With r2SCAN+D4, we obtain for Sb2Te3 (#63) a total magnetic moment per atom of 0.00 μ_B/atom. Calculations on Li2BaAg2 (#139) with r2SCAN+rVV10 yield a total magnetic moment per atom of 0.00 μ_B/atom. With r2SCAN+rVV10, we obtain for NaCuZrS3 (Cmcm) a total magnetic moment per atom of 0.00 μ_B/atom. With DFT-r2SCAN, we obtain for Cs3LiCd2Sn2 (#12) a total magnetic moment per atom of 0.00 μ_B/atom. With DFT-r2SCAN, we obtain for Li4Ir3SnC (P63) a total magnetic moment per atom of 0.00 μ_B/atom. Calculations on CoFe2RuO6 (#146) with r2SCAN+U yield a total magnetic moment per atom of 0.50 μ_B/atom. Calculations on EuHg2Bi (#225) with r2SCAN+rVV10 yield a total magnetic moment per atom of 1.77 μ_B/atom. Calculations on Mg2HgF6 (P-31m) with DFT-PBEsol yield a total magnetic moment per atom of 0.00 μ_B/atom.